Calculated properties

Q: What does r2SCAN+U+rVV10 give for tenorite (CuO) (element: Cu)?
A: The electric field gradient V_zz at the Cu site is -5.80 10²¹ V/m², the EFG asymmetry parameter η at Cu is 0.28, the ⁶³Cu nuclear quadrupole coupling constant (NQCC) is 30.84 MHz and the ⁶³Cu NQR frequency is 15.62 MHz.